r2SCAN+D3(BJ) predicts that Pb$_3$SiGe$_2$Cl$_{18}$ (R32) has a calculated band gap of 2.47 eV.